Simulation summary

## germanium [Fd-3m], stretched along [100] with all other stress components relaxed to a constant 4 GPa hydrostatic pressure, stress and strain in excess of their hydrostatic values
r²SCAN results
volume change (at 15% tensile strain): 7.8 %
volume change (at 17.5% tensile strain): 9.2 %
volume change (at 20% tensile strain): 10.4 %
volume change (at 22.5% tensile strain): 11.6 %
volume change (at 25% tensile strain): 12.3 %
volume change (at 27.5% tensile strain): 12.2 %